With HSE06 hybrid DFT, we obtain for a (010)-oriented monoclinic calcium hafnium lead oxide Ca2HfPbO6 surface in P2_1/c (t_film = 11.6 Å) a surface energy of 1.20 J/m2.